DFT results

(20-21)-oriented ScAlZr2N2 surface (P6_3/mmc) | DFT (r2SCAN) | surface energy 1.66 J/m2
SnMoO4F2 (P2_1/m) | r2SCAN+rVV10 | net magnetic moment 0.00 μB/atom
EuAg2NiC16N12 (Pm) | r2SCAN+rVV10 (remark: the magnetic order is undecided) | net magnetic moment 0.22 μB/atom
Y17Zr20N40 (R-3m) | DFT (PBEsol) | shear modulus 106 GPa | Young's modulus 265 GPa
K4Te2S (P4_2/mcm) | DFT (r2SCAN) | density 2.95 g/cm³ | energy above competing phases 88 meV/atom | cohesive energy 2.61 eV/atom
Cr2TiO8 (P-3m1) | r2SCAN+U+rVV10 | net magnetic moment 0.00 μB/atom
(10-14)-oriented TiBeGa surface (P6_3/mmc), slab: large | DFT (r2SCAN) | adsorption energy of Cl by r2SCAN -2.43 eV | adsorption energy of OH by r2SCAN -2.21 eV | adsorption energy of Cl less that of OH by r2SCAN -0.22 eV
Na2Pd5AlI2Br2 (I4/mmm) | r2SCAN+rVV10 | volume 22.8 Å³/atom
LiGaSiTeSe3 (P1) | derived from HSE06, and from the study of doping limits (r2SCAN+rVV10, against HSE06's band edges) | span between the two doping limits 0.71 eV
CaSi4O9 (P2_1) | DFT (r2SCAN) | density 2.66 g/cm³ | energy above competing phases 54 meV/atom | cohesive energy 6.37 eV/atom
Co2ZnGa4Ge (P-1) | RPBE | adsorption energy of H by RPBE 0.01 eV
Sc3PbB5 (P-6m2) | DFT (r2SCAN) | formation energy -0.76 eV/atom